DFT results

With DFT-PBE, we obtain for Cu₅Ir₄W (P4/mmm) an E_f of -0.12 eV per atom.